{"compound": "Rh(C2H5)(PF3)2* → Rh(PF3)2* + C2H5* on Rh(111)", "method": "rev-vdW-DF2", "remark": "this method missed its lab check", "activation barrier from the adsorbed reactant [eV]": 0.47}
{"compound": "reaction Mo((CH3)3CN)2(N(CH3)2)2* → Mo((CH3)3CN)2(N(CH3)2)* + N(CH3)2* on Mo(110) precovered with 9.1 O per nm²", "system": "1.75 nm² surface supercell", "method": "rev-vdW-DF2", "remark": "this method missed its lab check on clean surfaces' barriers; the layer rearranges into a higher form than its reference, and a lower one may exist; the saddle has no imaginary mode on a rigid slab", "activation barrier from the adsorbed reactant [eV]": 0.28}
{"compound": "reaction AlH3(N(CH3)3)* → AlH2(N(CH3)3)* + H* on Al-terminated θ-CuAl2(001) precovered with 1.1 acac per nm²", "system": "1.83 nm² cell, acac: acetylacetonate", "method": "RPBE//rev-vdW-DF2", "activation barrier from the adsorbed reactant [eV]": 0.60, "energy of the transition state relative to the gas-phase reactant [eV]": -0.18}
{"compound": "SiF2I* -> SiF2* + I* on IrSi(011) with Si termination, in the b < a < c setting", "method": "r2SCAN+rVV10//rev-vdW-DF2", "remark": "the same calculation in rev-vdW-DF2 missed its lab check", "activation barrier from the adsorbed reactant [eV]": 0.03}
{"compound": "cyclopentadienyl dissociation to cyclo[CCHCHCHCH] + H on TiN(100) (N/Ti-terminated, all species adsorbed)", "method": "optB88-vdW//rev-vdW-DF2", "remark": "the same calculation in rev-vdW-DF2 missed its lab check", "activation barrier from the adsorbed reactant [eV]": 2.19}
{"compound": "surface reaction Al(CH3)2F_ads → Al(CH3)2_ads + F_ads on NiAl(110), Al/Ni termination", "method": "optB88-vdW//rev-vdW-DF2", "remark": "the same calculation in rev-vdW-DF2 missed its lab check; the top lies below the separated reactants or products", "activation barrier from the adsorbed reactant [eV]": 0.56, "energy of the transition state relative to the gas-phase reactant [eV]": -0.79}
{"compound": "formation of CH3CCH* and H* from CH3CHCH* on the Mo/N-terminated β-Mo2N(001) slab", "method": "RPBE//rev-vdW-DF2", "activation barrier from the adsorbed reactant [eV]": 0.35}
{"compound": "elementary step CH3CH2CH* + * → CH3CH2C* + H* on tetragonal MoSi2(112) with Si termination", "method": "r2SCAN+rVV10//rev-vdW-DF2", "remark": "the same calculation in rev-vdW-DF2 missed its lab check", "activation barrier from the adsorbed reactant [eV]": 0.82}
{"compound": "*CHCHCHCHCH → *CHCHCHCCH + *H over Cu(111)", "method": "RPBE//rev-vdW-DF2", "remark": "the barrier may be too low, as DFT didn't follow the whole path", "activation barrier from the adsorbed reactant [eV]": 1.18}
{"compound": "dissociation of adsorbed cyclo[CH(SiI)CHCHCHCH] into adsorbed Cp and SiI on the Si-terminated TiSi(210) surface (lattice parameters b < c < a)", "method": "rev-vdW-DF2", "remark": "this method missed its lab check; the saddle has no imaginary mode on a rigid slab; the saddle is mainly another motion than the bond's breaking", "activation barrier from the adsorbed reactant [eV]": 0.32}
{"compound": "the reaction CH3NH* → CH3* + NH* on Ru(10-15)", "method": "r2SCAN+rVV10//rev-vdW-DF2", "remark": "the same calculation in rev-vdW-DF2 missed its lab check", "activation barrier from the adsorbed reactant [eV]": 1.61}
{"compound": "reaction TiH(N(CH3)2)2Cl* → Ti(N(CH3)2)2Cl* + H* on Al-terminated γ-TiAl(110)", "method": "r2SCAN+rVV10//rev-vdW-DF2", "remark": "the same calculation in rev-vdW-DF2 missed its lab check; the slab's lower magnetic state isn't used", "activation barrier from the adsorbed reactant [eV]": 0.28}